DFT results

crystal; space group; case; functional; remark; result
Fe2GaLiO8Rh2; No. 96; (100)-oriented surface; r²SCAN+U; may be polar; specific surface energy 1.6 J m-2
ScO; P63/mmc; -; GGA-PBEsol; -; atomic volume 11 Å³ per atom